Computed values

Formula; Space group; Case; Method; Remark; Em in the (001) plane (w/o ZPE) [eV]; ZPE-corrected (001) in-plane migration barrier (ZPE from r2SCAN) [eV]
WC; P-6m2; B migration by the interstitial mechanism, on the way B takes a site of C and pushes that atom out; RPBE on rescaled r2SCAN geometries; "not checked against measurements; a lower path may have been missed"; 4.16; 4.12